Formula & Symmetry & Theory & Result \\
\hline
SrHCl & P4/nmm, no. 129 & r2SCAN+D3 & enthalpy of formation -1.89 eV per atom \\
BaAg2P2 & I4/mmm & DFT-r2SCAN & cell volume per atom 21.4 Å^3/atom \\
TaNS₂F₆ & R3̄, no. 148 & DFT-HSE06 & enthalpy of formation -2.10 eV per atom \\
Heusler Co₂MnSn & - & DFT-PBEsol & phonon-limited resistivity along the most conductive direction at 300 K 8.07 μΩ·cm; mean spin polarisation of the phonon-limited current 75 %; absolute value of the average spin polarisation of the phonon-limited current 75 %; highest spin polarisation of the phonon-limited conductivity along any direction 75 % \\
LiTbW₂O₈ & P2, no. 3 & DFT-r2SCAN & enthalpy of formation -2.73 eV per atom \\
LiRh₆P₄ & P6̄m2, no. 187 & DFT-r2SCAN & net magnetization 0.00 μ_B/atom \\
BiInTe₃ & R3̄m, no. 166 & r2SCAN+rVV10 & min. optical phonon freq. 16 cm^-1; highest phonon frequency at Γ with the non-analytical term correction 159 cm^-1 \\
Sn₃O₂(OH)₂ & P4̄2₁c, no. 114 & DFT-HSE06 & calculated energy gap 2.91 eV \\